Computed values

DFT-r2SCAN predicts that ordered W0.8Mo0.2C [Cm, #8] (pressure: 5 GPa) has a cell length a of 7.567 Å, a b-axis lattice constant of 2.903 Å, a lattice constant c of 9.858 Å, a mass density of 14.35 g/cm3, a ⟨dNN⟩ of 2.190 Å and a shortest C nearest-neighbour distance of 2.186 Å.

revPBE+D3(BJ) gives In2AlN3 (indium aluminum nitride) [P-3m1, #164] (pressure: 4 GPa) an atomic volume of 10.9 Å³/atom.

revPBE gives tantalum pentoxide (Ta2O5) [Pbam, #55] (remark: doubtful: it includes the strain energy of another functional's geometry) a ΔE (vs. C2/m phase) of -18.15 meV/atom.

DFT-PBEsol gives intermetallic Nb2W2Mo [C2/m, #12] (under biaxial strain of -3% in the (001) plane) an atomic volume of 15.9 Å³/atom.

PBE+U gives RbBa2V3O10 (rubidium barium vanadium oxide) [P4/mmm, #123] a cell length a of 3.787 Å and a lattice constant c of 15.84 Å.

DFT-PBEsol predicts that trigonal magnesium arsenide has a calculated bandgap energy of 0.86 eV. Experiment gives Mg3As2 (cubic, Ia-3) a band gap of 2.6 eV.

DFT-PBE gives CoNi3Ge2Si2 [Pm, #6] (under biaxial strain of +2.4% in the (001) plane) a density of electronic states g(E) within roughly 0.2 eV on either side of the Fermi level of 0.303 states/eV per atom.

DFT-PBEsol gives a sheet of YLuCl6 (+1.5% biaxial strain in its plane) an E_strained − E_unstrained of 1.763 meV/atom and a mean in-plane 2D stress (positive = tensile) of 0.378 N/m.

revPBE predicts that NaTiNCl [R3m, #160] has a net spin moment of 0.25 μB per atom.

PBE+U predicts that SrNiSi2O6 [C2/c] has a largest on-site spin moment of 1.810 Bohr magnetons.

DFT-PBEsol predicts that TiNbO4 [Pmn21] (+2.4% biaxial strain in the (100) plane) (remark: doubtful) has a density of electronic states g(E) within roughly 0.4 eV on either side of the Fermi level of 0.377 states/eV per atom.

DFT-PBEsol gives cubic rubidium cadmium fluoride [Pm-3m, #221] (+2.25% [001]/[110] shear strain) an E_strained − E_unstrained of 0.445 meV/atom and a shear stress component of 0.371 GPa.

DFT-r2SCAN predicts that Nb3V3GaGe (niobium vanadium gallium germanide) [R3, #146] has a calculated bandgap energy of 0.00 eV.

DFT-PBEsol gives a nanosheet of vanadium diselenide (VSe2) (biaxially strained in plane by +1.6%) (remark: not the ground state) a wavenumber of the lowest-lying optical phonon at the Brillouin zone centre (negative if imaginary) of 143.8 1/cm.

LDA (VWN) gives CoZrH3 (cobalt zirconium hydride) [Cmcm, #63] (opposite spins on successive (001) layers) a density of electronic states g(E) within roughly 0.2 eV on either side of the Fermi level of 0.505 states/eV per atom and a largest on-site spin moment of 0.000 Bohr magnetons.

DFT-PBE predicts that Li2SrMgP2O8 [P-3, #147] (remark: without LO-TO splitting) has a highest optical phonon frequency at Γ of 1051 1/cm.